Simulation summary

Crystal; Symmetry; Functional; Result
KAuBr4; P2_1/c, no. 14; r2SCAN+rVV10; "m_e* along b 0.44 m_e; conduction-band effective mass at 20° from the normal to the (001) plane 0.81 m_e; electron effective mass along a direction 20° from [100] 0.86 m_e"
Ca3Cd2O5; C2/m, no. 12; r2SCAN; "electron eff. mass (17° off the (100) normal) 0.31 m_e; electron effective mass along a direction 17° from [001] 0.36 m_e; m_e* along b 0.37 m_e"
Li3Pa2PuSe6; C2/m, no. 12; r2SCAN; "electron effective mass along the a axis 1.5 m_e; m_e* along b 1.7 m_e; effective mass of electrons along the ab-plane normal 20 m_e"
Li4CoCrO6; C2, no. 5; r2SCAN+U; "m_e* along b 3.2 m_e; electron eff. mass (7° off the (100) normal) 3.9 m_e; electron effective mass along a direction 7° from [001] 7.5 m_e"